DFT results

| Formula | Space group | Method | Calculated band gap [eV] |
|---|---|---|---|
| tetragonal Al4Ni5Hf | P4/mmm | LDA | 0.00 |